Calculated properties

Compound; Space group; System; Method; Remark; Strain energy [meV/atom]; avg. in-plane stress (+ = tension) [GPa]
CsAu; Pm-3m; +1% biaxial strain in the (001) plane; PET-OMat-S (machine-learned potential); -; 0.575; 0.219
rocksalt calcium monoselenide; -; +2% biaxial strain in (001), no Poisson relaxation; r2SCAN+rVV10; -; 8.305; 2.506
niggliite (SnPt); -; -1.2% equibiaxial strain in (0001); CHGNet 0.3.0 (machine-learned potential); doubtful: it relaxed to a cell whose proportions differ from the given one's by over 8%; 1.729; -1.071
NaCl-type lanthanum monoantimonide; -; -2% equibiaxial strain in (001); DFT (r2SCAN); -; 13.73; -3.271